DFT results

| Formula | Space group | Case | Method | Remark | Valence band maximum below the vacuum level [eV] | experiment |
|---|---|---|---|---|---|---|
| CoLa₂O₆Rh(112̄0) slab | R3̄ | slab thickness = 5.6 Å | HISS | doubtful: this k-mesh is coarse for a metal | 6.57 | - |
| CSi₆Sn(010) slab | Cm | slab thickness = 5.5 Å | HSE06 hybrid DFT | - | 5.12 | - |
| O₄PtSn | - | V_O (q = 0) center (next to 2 Pt and 1 Sn) in a sheet, 36-atom supercell | HSE06 hybrid DFT | doubtful | 7.90 | - |
| Ga4AlSb5 | I-4 | (100) surface, 9.7 Å film | DFT (PBEsol) | - | 4.86 | - |
| Na3Ba3As2Bi | - | (10-10) film, about 7 Å thick (on the ordered crystal's own axes), with Sr for the outermost Ba | HISS | - | 2.82 | - |
| AsGaInP(100) slab | Pmm2 | slab thickness = 10.1 Å | r2SCAN meta-GGA | - | 5.17 | - |
| copper germanium sulfide(100) slab | Imm2 | slab thickness = 9.4 Å | r2SCAN meta-GGA | - | 5.29 | - |
| In₄SSe₃ | Pm | sheet, 1 ML | DFT-LDA | doubtful | 6.06 | - |
| MoTe2 | P-6m2 | sheet, 3 layers | HISS+SOC | doubtful | 5.05 | MoTe2 (P63/mmc): ionisation energy = 4.9 eV ((0001) face, photoemission) |
| BiCuO₂(010) slab | C2/m | slab thickness = 9.0 Å | r2SCAN meta-GGA | - | 4.15 | - |
| Pt₃Se₅Te | R3 | sheet, 2L | DFT-LDA | doubtful | 5.29 | - |
| K4AgCl5 | I4 | (100) surface, 4.8 Å film | PBEsol+D3 | - | 4.80 | - |
| indium monosulfide | - | sheet | PBEsol+D3(BJ) | - | 6.17 | - |
| Pt₃S₂Se₆V | - | Rh_Pt center (site 3 of 3) in a sheet, doped with 16.7% rhodium | r2SCAN meta-GGA | - | 5.70 | - |
| In₂Te(110) slab | C2/m | slab thickness = 8.2 Å | DFT-LDA | - | 4.71 | - |
| HfSSe₃Sn | - | V_Se (q = 0) center (site 2 of 3) in a sheet, 24-atom supercell | HSE06 hybrid DFT | - | 6.28 | - |